DFT results

Task: estimate the M06-SX result for orthorhombic Na2FeBr4 (Cmmm).
Answer: largest atomic spin magnetic moment 3.698 μ_B

Q: What does DFT (PBEsol) give for the (0001) surface of IrPt3Sb8 (R-3) (11.2 Å film)?
A: The surface formation energy is 1.14 J/m².

Task: estimate the optB88-vdW result for a substitutional Sn impurity at the Ru site in CsCl-type ruthenium aluminide (1 in 16).
Answer: mean density of states in a window of roughly ±0.4 eV centred on E_F 0.622 states/eV per atom

Q: What does vdW-DF3-opt2 give for monoclinic niobium diphosphide (110) (C2/m) (12.0 Å film) (remark: doubtful: it includes the strain energy of another functional's geometry)?
A: The surface formation energy is 1.85 J/m².